RuCp2 adsorbed on bare bixbyite In2O3(111), coverage 0.56 per nm², intact
functional: ωB97M-V//r2SCAN+rVV10
remark: not checked against measurements
electronic adsorption energy ΔE_ads, exothermic negative: -1.17 eV

RhCl(PF3)2 adsorbed on Rh(111) precovered with 6.4 CH3 per nm², 1.57 nm² cell
functional: r2SCAN+rVV10//rev-vdW-DF2
remark: the same calculation in rev-vdW-DF2 missed its lab check on clean surfaces; the slab's lower magnetic state isn't used
adsorbate binding energy (negative = attractive): -3.09 eV

AlH(N(CH3)2)2 adsorbed on Al/Co-terminated CoAl(110)
functional: RPBE//rev-vdW-DF2
remark: the same calculation in rev-vdW-DF2 missed its lab check; some starts fell apart, so it may be short-lived
adsorbate binding energy (negative = attractive): -1.81 eV
formation energy taking Al(s), CH4(g), NH3(g) and H2(g) as the reference states: 2.74 eV

RuCpEt(CO)2 adsorbed on W(110), with half a layer of O in threefold hollows (2×1), coverage 0.88 per nm², intact
functional: rev-vdW-DF2
remark: not checked against measurements
electronic adsorption energy ΔE_ads, exothermic negative: -1.19 eV